Computed values

| formula | symmetry | system | theory | remark | result |
|---|---|---|---|---|---|
| copper mercury titanium telluride (Cu2HgTiTe4) | I-42m | - | PET-MAD-S 1.6 (machine-learned potential) | without LO-TO splitting | highest zone-center phonon 279 cm⁻¹ |
| hcp copper | - | +1% uniaxial strain parallel to [11-20] | EAM (force field) | - | lowest optical phonon at the zone centre (negative if imaginary) 105.0 cm⁻¹ |
| Cd4Hg2SSe5 | P3m1 | - | PET-OMat-S (machine-learned potential) | - | lowest optical phonon at the zone centre (negative if imaginary) 18.55 cm⁻¹ |
| Al2ZnGeN4 | Pm | - | GGA-PBE | - | volume 11 Å³ per atom |
| titanium tantalum niobium carbide (TiTa2NbC4) | Cm | - | GGA-PBE | - | density of states within about 0.2 eV of the Fermi level 0.315 states/eV per atom |
| zinc indium iron oxide (Zn3InFeO6) | Cm | - | PBE+U | - | computed gap between filled and empty bands at the mesh's k-points, which can be wider than the band gap (0 if under 0.1 eV) 1.29 eV |
| copper platinum antimonide (CuPtSb) | F-43m | - | r²SCAN | without LO-TO splitting | highest zone-center phonon 175 cm⁻¹ |
| MgGeSSe | R3m | - | GGA-PBE | - | computed smallest direct gap 1.159 eV |
| In3AsSb2 | P3m1 | - | PET-OMAD-S (machine-learned potential) | - | formation energy -0.1 eV per atom |
| Se (selenium) | Pm-3m | - | LDA (VWN) | - | density of states within about 0.2 eV of the Fermi level 0.482 states/eV per atom; mean Fermi velocity 16.37 10⁵ m/s |
| ordered Mg0.75Hg0.25S0.5Se0.5 | Cm | using the Cd3HgS2Se2 cell parameters | GGA-PBE | - | electron effective mass 0.15 electron masses |
| Mg3SSe2 | P3m1 | - | GGA-PBE | - | density 2.846 g/cm³; mean distance to the nearest neighbour 2.526 Å; lattice constant a 4.164 Å; lattice constant c 10.22 Å; mean distance from the Mg site to its 4 nearest neighbours 2.552 Å |